Q: What does DFT (r2SCAN) give for Lu3BiO3 [No. 12]?
A: The mean atomic volume is 17.6 A^3/atom.

Q: What does DFT (r2SCAN) give for La2ScTaO7 [No. 74]?
A: The mean atomic volume is 13.8 A^3/atom.